Calculated properties

| Formula | Space group | System | Method | Remark | Result |
|---|---|---|---|---|---|
| perovskite-phase CaTiO3 with Y occupying 4 of the Ca sites and Al occupying 4 of the Ti sites in 8 formula units | - | single quasi-random supercell, zero stress | DFT-LDA | not checked against measurements; the perovskite cell's tilts and polarity may come from its cation order | energy of formation from the perovskites, 0.5 CaTiO3 + 0.5 YAlO3 55.2 meV per formula unit |
| gas-phase dissociative ionization e⁻ + La(vinyl)Cl2 → LaCl2 + C2H3⁺ + 2 e⁻ | - | - | B2GP-PLYP-D3(BJ)//ωB97X-D3(BJ) | not checked against measurements | thermodynamic energy threshold E_thr at 0 K 11.98 eV |
| wurtzite aluminum nitride | P6_3mc, no. 186 | V_Al defect, charge 0, spin 3/2, about C3v symmetry, nucleus: N with 4 Al at 1.88 to 1.91 Å, 5.04 Å from the atom with the most spin, mean of 3 alike | PBEsol on HSE06 geometries | - | ¹⁴N Fermi contact hyperfine constant 0.70 MHz; dipolar hyperfine coupling T of ¹⁴N (A∥ = A_iso + 2T) 0.67 MHz; ¹⁴N nuclear quadrupole coupling constant 0.20 MHz; spin density integrated over the atom's Voronoi cell 0.036 electrons |
| gas-phase ion-pair formation e⁻ + SiEt3 → SiEt2⁻ + C2H5⁺ + e⁻ | - | - | PBE0-D3(BJ)//ωB97X-D3(BJ) | not checked against measurements | thermodynamic energy threshold E_thr at 0 K 10.13 eV |
| tetragonal Al3 Ru2 | I4/mmm, no. 139 | N_i diffusion, fastest direction, in the (001) plane, at 1 bar N2, assuming a dilute solution and no compound formation | RPBE + harmonic transition-state theory on rescaled r2SCAN geometries and vibrations | not checked against measurements; reaching this path from the most stable site may cost more | common logarithm of the permeability coefficient in atoms per metre per second at 100 °C -9.0; common logarithm of the permeability coefficient in atoms per metre per second at 400 °C 2.9; common logarithm of the permeability coefficient in atoms per metre per second at 800 °C 8.5 |
| substrate-free ultrathin film of anatase-type TiO2 (parent space group I41/amd, (110) orientation, 18 cation layers) | - | no adsorbates | HSE06 on r2SCAN+rVV10 geometries | this method missed its lab check; the k-mesh can miss a band edge | mean bulk-based ionization potential (IP) of the top and bottom surfaces 8.04 eV |
| slab model of the orthorhombic Pca21 Hf0.5Zr0.5O2 (111) surface (free-standing, 2 cation layers) | - | bare faces, alternately stacked Hf and Zr planes, polar direction parallel to c | r2SCAN+rVV10 | the same calculation in HSE06 missed its lab check; the k-mesh can miss a band edge | ionization energy from the bulk VBM at the positive polar surface 6.86 eV; ionisation energy from the bulk band edge (polarisation's negative face) 7.61 eV |
| short-circuited V(110)/HfO2(001)/V(110) capacitor with a polar Pca2_1 film | - | 8 cation monolayers, bcc vanadium epitaxially strained to the film, atomically sharp interfaces, single domain, P measured from cubic fluorite | LDA on r2SCAN+rVV10 geometries | the same calculation in HSE06 missed its lab check | electron injection barrier at the electrode from which the polarization points away 1.07 eV; conduction-band offset from the electrode Fermi level (P toward the interface) 0.81 eV; depth of the valence-band maximum below the electrode Fermi level (P away from the interface) 3.21 eV; Φ_p (P pointing toward the interface) 3.47 eV |